Computed values

Formula, System, Theory, Remark, Result
Si, "Ag_Si, charge -2, spin 1/2, about C1 symmetry, nucleus: Si with 4 Si at 2.34 to 2.37 Å, 5.92 Å from the atom with the most spin", DD-PBE0 on HSE06 geometries, the isotropic part lacks core polarization, Si-29 contact hyperfine constant -14.9 MHz; silicon-29 dipolar hyperfine coupling constant (A∥ − A_iso)/2 -2.56 MHz
SiHCl on Si-terminated HfSi(210) (b < c < a setting), -, RPBE//rev-vdW-DF2, the same calculation in rev-vdW-DF2 missed its lab check, "formation energy relative to SiH4(g), HCl(g) and H2(g) -1.10 eV"
Cu at the Rh(111)/α-quartz SiO2(0001) coincidence interface with O-terminated SiO2, "solute at the most stable interstitial site, one per 0.81 nm², 13:4 coincidence cell, 13.9° rotation, SiO2 strained by -1.5% and -1.5%", DFT-r2SCAN, "not checked against measurements; an idealized interface, with no sites tried inside the SiO2", segregation energy ΔE_seg from a bulk Rh substitutional site (negative if bound) -0.38 eV
amorphous In-Ga-Zn oxide (In:Ga:Zn = 1:2:1), "Ga atom (neighbours O at 1.84, 1.91, 1.91 and 1.92 Å; nearest metal In at 3.06 Å; 4.52 Å from the defect) at an O vacancy (charge +1; the missing O was bonded to 1 In, 1 Ga and 1 Zn; nearest metals In at 1.9 Å, Zn at 2.0 Å, Ga at 2.7 Å, Zn at 3.4 Å and Ga at 3.5 Å)", LAK on r²SCAN geometries, a learned potential made the glass; it may ionize in a larger cell; this form is never the stable one in HSE06, s-like net spin within the atom's PAW radius 0.003 electrons; atomic p spin population (PAW sphere) 0.001 electrons; d-projected spin population within the atomic PAW sphere 0.001 electrons
low-density amorphous structure of InGaZnO4 at 4.75 grams per cubic centimetre, "O atom (bonded to 2 Ga and 1 Zn; 3.97 Å from the defect) at interstitial H (charge -1; as H on metal; nearest metals In at 1.9 Å, In at 2.1 Å, In at 2.8 Å, In at 2.8 Å and Zn at 2.9 Å)", LAK on r²SCAN geometries, such values missed their lab check; a learned potential made the glass; the structure isn't a minimum in HSE06; usually not the lowest form at this charge, oxygen-17 quadrupolar coupling C_Q 5.03 MHz
gas-phase electron-impact dissociative ionization e + TaOI → TaI⁺ + O + 2e, -, r²SCAN-D4//ωB97X-D3(BJ), not checked against measurements; a ground state's spin is unsure, "E_th (thermochemical, 0 K) 15.37 eV"
amorphous SiO2 with 4.1 OH per nm², "Mo(CO)6 adsorbed on a full inhibitor layer of butylphosphonic acid (bound by BuPO3H2 + OH* → PC4H10O3* + H2O; 3.4 per nm²), less one molecule per cell,, 1.45 nm² cell", ωB97M-V//r²SCAN+rVV10, not checked against measurements; one patch of a glass that a learned potential made; the slab has a lower form, molecular adsorption energy (negative if bound) -0.99 eV
non-crystalline In-Ga oxide of metal composition In:Ga = 3:1, "O atom (bonded to 4 In; 3.55 Å from the defect) at interstitial H (charge +1; as a hydroxyl; nearest metals Ga at 2.4 Å, In at 2.5 Å, Ga at 2.5 Å, In at 2.5 Å and In at 2.6 Å)", LAK on r²SCAN geometries, such values missed their lab check; a learned potential made the glass; the structure isn't a minimum in HSE06, oxygen-17 quadrupolar coupling C_Q 1.77 MHz
3C-SiC, "H_i, defect charge -1, carrier-phonon scattering not included", HSE06 (partly with r²SCAN force constants) + T-matrix and Boltzmann transport, the same calculation in r2SCAN missed its lab check on dopants that give free carriers; the defect's scattering is probably a little low; may not be converged in the phonon mesh, concentration of defects at which the phonon thermal conductivity at 300 K falls by 10% 1e+19 per cm³; concentration of defects at which the phonon thermal conductivity at 300 K falls by 50% 2.7e+20 per cm³
antipolar orthorhombic Pbca ZrO2, "pinned to the (001) surface mesh of the polar phase at -3% biaxial strain, own lowest-energy film orientation", DFT-r2SCAN, not checked against measurements, energy referenced to the polar Pca21 film -83.5 meV per formula unit
non-crystalline Ga-Zn oxide of metal composition Ga:Zn = 2:1, "O atom (bonded to 2 Ga and 1 Zn; 2.84 Å from the defect) at an O vacancy (charge +2; the missing O was bonded to 3 Ga; nearest metals Ga at 2.2 Å, Ga at 2.2 Å, Ga at 2.8 Å, Ga at 3.3 Å and Zn at 3.4 Å)", DFT-r2SCAN, "not checked against measurements; a learned potential made the glass; includes a lasting rearrangement of the glass; without the cell's charged background, about 0.2 eV higher per unit of positive charge; with the core hole its sign may differ", "O 1s XPS binding energy shift (initial-state approximation) referenced to the mean of all O sites in the defect-free film 0.86 eV; O 1s BE shift (initial state only, same atom, defective minus pristine) 0.17 eV"
reaction Ni(cyclo[CCHCHCHCH])(NO)* → Ni(NO)* + cyclo[CCHCHCHCH]* on Ni-terminated δ-Ni2Si(100) (axes b < a < c), -, rev-vdW-DF2, this method missed its lab check, activation energy (E_a) relative to the adsorbed reactant state 0.60 eV